the gas-phase dissociative ionization e⁻ + Hf(NEt2)4 → Hf(NEt2)3 + NEt2⁺ (rearranged) + 2 e⁻ by ωB97M-V//ωB97X-D3(BJ) (remark: not checked against measurements) -> minimum energy thermochemically required for the reaction at 0 K 9.27 eV
gas-phase dissociative ionization e⁻ + Rh(NMe2)3 → Rh(NMe2)2⁺ + NMe2 + 2 e⁻ by PBE0-D3(BJ)//ωB97X-D3(BJ) (remark: not checked against measurements; the double hybrid and the other functionals disagree; a ground state's spin is unsure) -> minimum energy thermochemically required for the reaction at 0 K 8.99 eV
electron-induced dipolar dissociation of gaseous RuHCl2 into H⁻ and RuCl2⁺ by r2SCAN-D4//ωB97X-D3(BJ) (remark: not checked against measurements) -> minimum energy thermochemically required for the reaction at 0 K 11.20 eV
gas-phase dissociative electron attachment e⁻ + BBr3(PMe3) → BBr2(PMe3) + Br⁻ by B2GP-PLYP-D3(BJ)//ωB97X-D3(BJ) (remark: not checked against measurements) -> minimum energy thermochemically required for the reaction at 0 K 0.69 eV
the gas-phase dissociative electron attachment e⁻ + Zr(OiPr)3 → Zr(OiPr)2 + OiPr⁻ by B2GP-PLYP-D3(BJ)//ωB97X-D3(BJ) (remark: not checked against measurements; a ground state's spin is unsure) -> minimum energy thermochemically required for the reaction at 0 K 3.62 eV
the gas-phase dissociative electron attachment e⁻ + WF2Cl4 → WF2Cl3⁻ + Cl by B2GP-PLYP-D3(BJ)//ωB97X-D3(BJ) (remark: not checked against measurements) -> minimum energy thermochemically required for the reaction at 0 K -0.43 eV
SnI3⁻ + Cl dissociation channel of electron attachment to an isolated SnClI3 molecule by r2SCAN-D4//ωB97X-D3(BJ) (remark: not checked against measurements) -> minimum energy thermochemically required for the reaction at 0 K -0.47 eV
gas-phase dissociative electron attachment e⁻ + MgCl(OiPr) → MgCl⁻ + OiPr by CCSD(T)//ωB97X-D3(BJ) (remark: not checked against measurements) -> minimum energy thermochemically required for the reaction at 0 K 2.67 eV
gas-phase ion-pair formation e⁻ + c-C4H6F2 → C4H6F⁺ (SMILES F[C]1CCC1) + F⁻ + e⁻, parent molecule: 1,1-difluorocyclobutane by PBE0-D3(BJ)//ωB97X-D3(BJ) (remark: not checked against measurements) -> minimum energy thermochemically required for the reaction at 0 K 8.96 eV
gas-phase dissociative electron attachment e⁻ + GeCl3(NEt2) → GeCl2(NEt2)⁻ + Cl by ωB97M-V//ωB97X-D3(BJ) (remark: not checked against measurements) -> minimum energy thermochemically required for the reaction at 0 K 0.70 eV
gas-phase dissociative electron attachment e⁻ + SiH2(OMe2) → SiH(OMe2) + H⁻ by r2SCAN-D4//ωB97X-D3(BJ) (remark: not checked against measurements) -> minimum energy thermochemically required for the reaction at 0 K 2.49 eV
the gas-phase dissociative electron attachment e⁻ + MoSF3 → MoF3⁻ + S by CCSD(T)//ωB97X-D3(BJ) (remark: not checked against measurements; a large triples correction; a ground state's spin is unsure) -> minimum energy thermochemically required for the reaction at 0 K 2.59 eV
the gas-phase dissociative electron attachment e⁻ + Ru(dmae) → Ru⁻ + dmae, dmae: 2-dimethylaminoethoxo by r2SCAN-D4//ωB97X-D3(BJ) (remark: not checked against measurements; a ground state's spin is unsure; an atom's spin-orbit lowering may be too small) -> minimum energy thermochemically required for the reaction at 0 K 2.21 eV
gas-phase dissociative ionization e⁻ + ZnMe(OCH2CF3) → ZnMe⁺ + OCH2CF3 + 2 e⁻ by ωB97M-V//ωB97X-D3(BJ) (remark: not checked against measurements) -> minimum energy thermochemically required for the reaction at 0 K 11.24 eV
gas-phase dissociative ionization e⁻ + SiMe3(iBu) → SiMe3 + iBu⁺ (rearranged) + 2 e⁻ by PBE0-D3(BJ)//ωB97X-D3(BJ) (remark: not checked against measurements) -> minimum energy thermochemically required for the reaction at 0 K 10.04 eV
the gas-phase dissociative electron attachment e⁻ + CH3F → CH2F⁻ + H by CCSD(T)//ωB97X-D3(BJ) (remark: not checked against measurements) -> minimum energy thermochemically required for the reaction at 0 K 4.10 eV